{"formula": "Y3Ga3Al2O12 garnet", "xc": "DFT (r2SCAN)", "volume [Å³/atom]": 11}
{"formula": "Pd2PtB", "sg": "C222_1, no. 20", "xc": "DFT (r2SCAN)", "volume [Å³/atom]": 13}